Calculated properties

The etch step (*O)SiF3 + HF(g) + H2O(g) → *OH + H2O(g) + SiF4(g) (HF breaking the last Si-O back bond, with H2O as the proton's relay; once the site has reacted with 2 HF) on α-cristobalite SiO2(101) with 4.9 NH2 per nm² (1.63 nm² surface cell) was studied in HSE06-D3(BJ)//r²SCAN+rVV10 (remark: the saddle covers only a later part of the step; the surface is metastable, as it has a lower form), where its calculated transition-state bandgap of the thin slab with surface states equals 6.06 eV.